DFT results

monoclinic MgHg3Se4 in Pc, #7 / DFT (r2SCAN) / volume 28.8 Å³/atom
triclinic Ga2TeSe2 in P1, #1 / GLLB-SC / electron effective mass 0.18 m_e
tetragonal Pb4CdTe5 in I4/mmm, #139 / AM05 / calculated smallest direct gap 0.836 eV
tetragonal Ag4WO5 in I4/m, #87 / hybrid DFT (HSE06) / calculated smallest direct gap 0.811 eV
rhombohedral Y2Ru3Cu in R-3m, #166, +1.2% biaxial strain in the (0001) plane / PET-MAD-S 1.6 (machine-learned potential) / energy relative to the unstrained cell 4.000 meV/atom / mean in-plane stress, positive in tension 3.026 GPa
tetragonal LiAgGeN2 in P-4m2, #115 / DFT (LDA) / bulk modulus 120 GPa
zircon-type scandium vanadate, -3% biaxial strain in the (110) plane / DFT (r2SCAN) / energy relative to the unstrained cell 16.25 meV/atom / mean in-plane stress, positive in tension -7.281 GPa
1T-nickel ditelluride / DFT (LDA) / density of states within about 0.2 eV of the Fermi level 0.550 states/eV per atom / mean Fermi velocity 5.745 10⁵ m/s
trigonal Hf3Br2Cl4 in P3m1, #156 / HSE06+D3 / volume 22.4 Å³/atom
monoclinic niobium oxide dibromide in C2, #5 / rev-vdW-DF2 / formation energy -1.84 eV/atom
BaMnBi2O8 in C2/m / DFT (r2SCAN) (remark: doubtful) / hole mass (harmonic mean over directions) 3.323 m_e
trigonal Hf4SnS3Se7 in P3m1, #156, +1.6% uniaxial strain along [1-100] / PET-MAD-S 1.6+D3(BJ) (machine-learned potential) / energy relative to the unstrained cell 2.145 meV/atom / uniaxial stress, positive in tension 1.754 GPa